{"formula": "Cu2HgSiS2Se2", "sg": "Fmm2", "case": "Fe_Si, substitution level 1/4", "xc": "DD-r2SCANH", "calculated largest gap near EF [eV]": 0.508, "calculated energy of the lowest unoccupied state relative to the highest occupied state [eV]": 0.000, "net magnetic moment of the simulation cell (spin only) [μB]": 4, "highest spin magnetic moment among all atomic sites [μB]": 3.645}
{"formula": "BaYPt2P2", "sg": "P-3m1", "case": "(11-20) facet, slab thickness = 6.2 Å", "xc": "HSE12s", "remark": "doubtful: it includes the strain energy of another functional's geometry", "γ_surf [J/m²]": 1.19}
{"formula": "WMo2Cr", "sg": "P4mm", "case": "Re_W, substitution level 1/8", "xc": "r²SCAN", "density of states within about 0.4 eV of the Fermi energy [states/eV per atom]": 0.615}
{"formula": "Fe5Co6Al", "case": "(001) film, about 12 Å thick ({110} on the underlying cubic axes)", "xc": "r²SCAN", "density of states within about 0.2 eV of the Fermi energy [states/eV per atom]": 0.387, "degree of spin polarisation around EF [%]": -25.02, "highest spin magnetic moment among all atomic sites [μB]": 3.126}
{"formula": "KBr2Cl", "sg": "Cm", "case": "S_Br (3-fold site), substitution level 1/16", "xc": "GGA-PBEsol", "net magnetic moment of the simulation cell (spin only) [μB]": 1, "highest spin magnetic moment among all atomic sites [μB]": 0.416}
{"formula": "Co3Ni", "sg": "Pm-3m", "case": "(111) facet, slab thickness = 8.0 Å", "xc": "r²SCAN", "γ_surf [J/m²]": 2.31}
{"formula": "BeMgGe2N4", "sg": "Ama2", "xc": "vdW-DF2", "calculated energy gap [eV]": 1.83}
{"formula": "Ti6Mo2Al3Co", "sg": "Cmmm", "xc": "r²SCAN", "enthalpy of formation [eV/atom]": -0.38}
{"formula": "WFeIr2", "sg": "I4/mmm", "xc": "PET-OMat-S (machine-learned potential)", "minimum optical phonon frequency ω_min at the Γ point (imaginary modes negative) [cm^-1]": 123.1}
{"formula": "CsSrCaO6I", "sg": "R3", "xc": "GGA-PBEsol", "remark": "doubtful: two programs disagree under PBEsol", "enthalpy of formation [eV/atom]": -1.84}
{"formula": "Ag2PdSn", "sg": "P-6m2", "case": "In_Pd, substitution level 1/9", "xc": "HSE", "remark": "doubtful", "density of states within about 0.4 eV of the Fermi energy [states/eV per atom]": 0.356}
{"formula": "CuAg3Cd2I8", "sg": "C2", "xc": "HSE", "average electron effective mass [mₑ]": 0.28}
{"formula": "GaO", "sg": "Imm2", "case": "(110) surface, 8.6 Å film", "xc": "r2SCAN+rVV10", "WF [eV]": 5.24}
{"formula": "HfZrGa2", "sg": "I-4m2", "xc": "MACE-MPA-0 (machine-learned potential)", "K0 [GPa]": 105}
{"formula": "RuCo5Al6", "sg": "Cmmm", "case": "Ni_Co (site 3 of 3), 5% Ni doping", "xc": "r2SCAN+rVV10", "density of states within about 0.4 eV of the Fermi energy [states/eV per atom]": 0.289}
{"formula": "ordered Na0.5Li0.5BaH3", "sg": "P4/mmm", "case": "Ba_Li⁰, 40-atom simulation cell", "xc": "r²SCAN", "net magnetic moment of the simulation cell (spin only) [μB]": 1, "highest spin magnetic moment among all atomic sites [μB]": 0.064}
{"formula": "AgIn3As2Se2", "sg": "P-4m2", "case": "S_As, substitution level 1/8", "xc": "r²SCAN", "a [Å]": 4.301, "length of lattice vector c [Å]": 12.30, "average nearest-neighbor distance at the 4-coordinate dopant site [Å]": 2.663, "volume change per atom [%]": 0.482}
{"formula": "Ba2Zn2Al", "sg": "C2/m", "case": "Mg_Zn (9-fold site), substitution level 1/12", "xc": "HSE", "remark": "doubtful: it relaxed to a cell whose proportions differ from the given one's by over 8%", "density of states within about 0.4 eV of the Fermi energy [states/eV per atom]": 0.697}
{"formula": "ordered YPt2Ge1.5Si0.5", "sg": "P-4m2", "case": "Si_Pt⁰ (site 2 of 3), 30-atom simulation cell", "xc": "r²SCAN", "average outward relaxation of the first-neighbor shell around the defect [Å]": 0.037, "largest displacement magnitude among host-lattice atoms [Å]": 0.326}
{"formula": "LaPd4Sn2", "sg": "P42/mnm", "xc": "BEEF-vdW", "calculated energy gap [eV]": 0.00}
{"formula": "LaPdAuSn2", "sg": "P4/nmm", "case": "Sn_Pd⁰, 30-site supercell, all Δμ = 0 relative to the elemental phases", "xc": "r²SCAN", "formation enthalpy [eV]": 1.86}
{"formula": "Zr2C", "sg": "P-3m1", "case": "neutral C vacancy, 27-atom cell, C-rich", "xc": "HSE", "remark": "doubtful: it includes the strain energy of another functional's geometry", "formation enthalpy [eV]": 2.86}
{"formula": "TaMo7W", "sg": "Imm2", "xc": "r²SCAN", "density [g/cm3]": 11.99, "mean distance to the closest neighbouring atom [Å]": 2.723, "a [Å]": 3.170, "b-axis length [Å]": 9.516, "length of lattice vector c [Å]": 9.514, "average distance from W to its 8 nearest neighbors [Å]": 2.745}
{"formula": "Y3CoTe", "sg": "P21/m", "case": "(110) surface, 10.4 Å film", "xc": "HSE", "calculated energy gap [eV]": 0.00}